DFT results

crystal; space group; theory; mixing energy relative to Ga6P2As3Sb and Ga6N2As3Sb in the Pmm2 structure [meV/atom]
Ga6PNAs3Sb; Pm, monoclinic; AM05; 12.70